Calculated properties

We ran PBEsol on HSE06 geometries on a F-on-O substitution neighboring a Sc-on-Hf substitution in HfO4Zr (No. 7) (polar orthorhombic phase, Hf and Zr in alternate (001) planes, charge -1, spin 1/2, on the O site with 2 Hf and 1 Zr at a mean 2.11 Å, about C1 symmetry, nucleus: F with 1 Sc at 2.13 Å, 1 Hf at 2.24 Å and 1 Zr at 2.34 Å, part of the defect, 2.34 Å from the atom with the most spin) (remark: in a test radical the isotropic part was over 25% off the all-electron value) and found that its isotropic ¹⁹F hyperfine coupling a is 13.5 MHz and its axial ¹⁹F hyperfine coupling b (A∥ = a + 2b) is 2.79 MHz.

When Ti on Si's site next to interstitial F in 4H-SiC (P63mc) (4H polytype, charge 0, spin 1/2, on the quasi-cubic site of Si, about Cs symmetry, nucleus: F with 1 C at 1.43 Å and 1 Ti at 1.87 Å, part of the defect, 1.87 Å from the atom with the most spin) is calculated with r2SCAN on HSE06 geometries (remark: this charge is never the stable one; rough, as it's sensitive to the k-mesh; in a test radical the isotropic part was over 25% off the all-electron value), the isotropic ¹⁹F hyperfine coupling a is 50.8 MHz and the axial ¹⁹F hyperfine coupling b (A∥ = a + 2b) is 6.27 MHz.

When a F-on-O substitution neighboring a N-on-O substitution in zircon (O4SiZr) (charge +1, spin 1/2, about Cs symmetry, nucleus: F with 1 Si at 1.66 Å and 2 Zr at 2.34 to 2.61 Å, part of the defect, 2.61 Å from the atom with the most spin) is calculated with PBEsol on HSE06 geometries (remark: in a test radical the isotropic part was over 25% off the all-electron value), the isotropic ¹⁹F hyperfine coupling a is -11.8 MHz and the axial ¹⁹F hyperfine coupling b (A∥ = a + 2b) is 2.21 MHz.

We ran DD-PBE0 on HSE06 geometries on a F-on-O substitution neighboring a N-on-O substitution in θ-Al2O3 (charge -1, spin 1/2, on the O site with 3 Al at a mean 1.83 Å and the O site with 4 Al at a mean 1.93 Å, about C1 symmetry, nucleus: F with 2 Al at 1.82 to 1.89 Å, part of the defect, 1.82 Å from the atom with the most spin) (remark: this charge is never the stable one) and found that its isotropic ¹⁹F hyperfine coupling a is 988 MHz, its axial ¹⁹F hyperfine coupling b (A∥ = a + 2b) is 55.6 MHz and its net spin on the atom (in its Voronoi cell) is 0.082 electrons.

We ran PBEsol on HSE06 geometries on an Al-on-Ti substitution neighboring a F-on-O substitution in rutile (O2Ti) (charge -1, spin 1/2, about C1 symmetry, nucleus: F with 1 Al at 1.91 Å and 2 Ti at 2.18 to 2.20 Å, part of the defect, 4.44 Å from the atom with the most spin) (remark: in a test radical the isotropic part was over 25% off the all-electron value) and found that its isotropic ¹⁹F hyperfine coupling a is -0.39 MHz and its axial ¹⁹F hyperfine coupling b (A∥ = a + 2b) is 0.21 MHz.

We ran DD-PBE0 on HSE06 geometries on F on O's site next to F on O's site in HfO2 (Pca21) (charge +1, spin 1/2, on the O site with 3 Hf at a mean 2.10 Å and the O site with 3 Hf at a mean 2.10 Å, about C1 symmetry, nucleus: F with 3 Hf at 2.17 to 2.34 Å, part of the defect, 2.17 Å from the atom with the most spin) (remark: this charge is never the stable one; the electron may be partly the host's own) and found that its isotropic ¹⁹F hyperfine coupling a is 12.3 MHz, its axial ¹⁹F hyperfine coupling b (A∥ = a + 2b) is 4.74 MHz and its net spin on the atom (in its Voronoi cell) is 0.008 electrons.

When Li on Ga's site next to interstitial F in wurtzite GaN (P63mc) (charge -2, spin 1/2, about Cs symmetry, nucleus: F with 1 Li at 1.76 Å, part of the defect, 2.18 Å from the atom with the most spin) is calculated with PBEsol on HSE06 geometries (remark: in a test radical the isotropic part was over 25% off the all-electron value), the isotropic ¹⁹F hyperfine coupling a is 182 MHz and the axial ¹⁹F hyperfine coupling b (A∥ = a + 2b) is 203 MHz.

We ran r2SCAN on HSE06 geometries on a F-on-O substitution neighboring H at an interstitial site in hafnon (HfO4Si) (charge -1, spin 1/2, about C1 symmetry, nucleus: F with 1 Si at 1.98 Å, 1 H at 2.03 Å and 2 Hf at 2.25 to 2.26 Å, part of the defect, 2.26 Å from the atom with the most spin) (remark: this charge is never the stable one; in a test radical the isotropic part was over 25% off the all-electron value) and found that its isotropic ¹⁹F hyperfine coupling a is 20.4 MHz and its axial ¹⁹F hyperfine coupling b (A∥ = a + 2b) is 21.8 MHz.

We ran HSE on F on O's site next to Sr on La's site in hexagonal La2O3 (P-3m1) (charge +1, spin 1/2, on the O site with 6 La at a mean 2.73 Å, about C1 symmetry, nucleus: F with 5 La at 2.79 to 2.83 Å, 1 Sr at 2.82 Å and 6 O at 3.05 to 3.18 Å, part of the defect, 3.98 Å from the atom with the most spin) (remark: a lower, rearranged state exists; in a test radical the isotropic part was over 25% off the all-electron value) and found that its isotropic ¹⁹F hyperfine coupling a is -0.57 MHz and its axial ¹⁹F hyperfine coupling b (A∥ = a + 2b) is 0.85 MHz.

We ran PBEsol on HSE06 geometries on a F-on-O substitution neighboring a Ti-on-Mg substitution in rock salt MgO (charge +1, spin 1, about C4v symmetry, nucleus: F with 5 Mg at 2.10 to 2.22 Å and 1 Ti at 2.24 Å, part of the defect, 2.24 Å from the atom with the most spin) (remark: in a test radical the isotropic part was over 25% off the all-electron value) and found that its isotropic ¹⁹F hyperfine coupling a is -1.25 MHz and its axial ¹⁹F hyperfine coupling b (A∥ = a + 2b) is -12.2 MHz.

When Li on Zn's site next to interstitial F in InGaZnO4 (P2/m) (Ga and Zn ordered in rows, charge -1, spin 1/2, about C1 symmetry, nucleus: F with 1 Li at 1.80 Å, 1 Ga at 1.87 Å and 1 Zn at 2.13 Å, part of the defect, 2.19 Å from the atom with the most spin) is calculated with PBEsol on HSE06 geometries (remark: in a test radical the isotropic part was over 25% off the all-electron value), the isotropic ¹⁹F hyperfine coupling a is 49.6 MHz and the axial ¹⁹F hyperfine coupling b (A∥ = a + 2b) is 166 MHz.

When a B-on-Si substitution neighboring a F-on-O substitution in orthorhombic N2OSi2 (No. 36) (charge -1, spin 1/2, about C1 symmetry, nucleus: F with 1 Si at 1.69 Å, part of the defect, 1.69 Å from the atom with the most spin) is calculated with r2SCAN on HSE06 geometries (remark: this charge is never the stable one; in a test radical the isotropic part was over 25% off the all-electron value), the isotropic ¹⁹F hyperfine coupling a is 646 MHz and the axial ¹⁹F hyperfine coupling b (A∥ = a + 2b) is 179 MHz.